DFT results

Calculations on Ru at the Ir(111)/TiN(111) coincidence interface with Ti-terminated TiN (solute at the most compressed of the Ir sites, 1.02 nm² of interface per solute, matching 16:13 surface unit cells, rotated 13.9°, TiN at 0.8% and 0.8% strain) with DFT-r2SCAN (remark: not checked against measurements; an idealized interface, with no sites tried inside the TiN) yield a solute segregation energy, referenced to a substitutional site in bulk Ir (negative values favour segregation) of 0.04 eV.
With DFT-r2SCAN, we obtain for cobalt at the Σ5 (210)[001] symmetric tilt grain boundary in fcc iridium (0.83 nm² per solute atom) (remark: this method missed its lab check) a minimum segregation energy over all sites, relative to a substitutional site in bulk Ir (negative if bound) of -0.21 eV.
Calculations on Cl at the coincidence-lattice interface between Ir(111) and Si-terminated 3C-SiC(111) (one solute atom per 0.77 nm², with SiC strained 1.9% and 1.9% to fit a 4:3 surface-cell match at 30° rotation) with DFT-r2SCAN (remark: not checked against measurements; an idealized interface, with no sites tried inside the SiC) yield a minimum segregation energy over all sites, relative to a substitutional site in bulk Ir (negative if bound) of -2.02 eV.
Calculations on F at the Ir(111)/α-Al₂O₃(0001) coincidence interface with Al-terminated α-Al₂O₃ (solute on the most open Ir site, one per 0.77 nm², 3:1 cell match, 30° rotation, Al₂O₃ strain -1.1% and -1.1%) with DFT-r2SCAN (remark: not checked against measurements; an idealized interface, with no sites tried inside the Al2O3; the cell's two interfaces act on each other across the thin layer; the solute relaxes over 1 Å off that site) yield a solute segregation energy, referenced to a substitutional site in bulk Ir (negative values favour segregation) of -2.19 eV.
Calculations on Th solute at the CSL-matched Ir(111)‖Ti(0001) interface (substituting on the most open Ir site, one solute atom per 1.02 nm², matched at 16:13 surface cells, rotated by 13.9°, Ti strained by 2.7% and 2.7%) with DFT-r2SCAN (remark: not checked against measurements; an idealized interface, with no sites tried inside the Ti; the interface's composition is only metastable; a lower structure may exist) yield a solute segregation energy, referenced to a substitutional site in bulk Ir (negative values favour segregation) of 0.66 eV.
With DFT-r2SCAN, we obtain for the S atom at the coherent Ir/Ru interface with Ir(111) ∥ Ru(0001) (substitutional Ir site, distance to interface 3.7 Å, area per solute atom 0.77 nm², surface unit cell ratio 1:1, rotation angle 0°, Ru strain 0.5% and 0.5%) (remark: not checked against measurements; an idealized interface, with no sites tried inside the Ru) a solute segregation energy, referenced to a substitutional site in bulk Ir (negative values favour segregation) of -0.03 eV.
Calculations on interfacial Cu in the Ir(111)/SiO₂(0001) coincidence interface (crystalline SiO₂, α-quartz structure, O-terminated) (one solute atom per 0.83 nm², with SiO₂ strained -0.4% and -0.4% to fit a 13:4 surface-cell match at 13.9° rotation) with DFT-r2SCAN (remark: not checked against measurements; an idealized interface, with no sites tried inside the SiO2; the partner has distorted) yield a minimum segregation energy over all sites, relative to a substitutional site in bulk Ir (negative if bound) of -0.94 eV.
With r²SCAN+rVV10, we obtain for O at the coincidence interface of Ir(111) with two sheets of graphene (most stable interstitial site, one solute atom per 0.83 nm², matched at 13:16 surface cells, rotated by 13.9°, graphene strained by -0.5% and -0.5%) (remark: not checked against measurements; an idealized interface, with no sites tried inside the graphene) a solute segregation energy, referenced to a substitutional site in bulk Ir (negative values favour segregation) of -3.70 eV.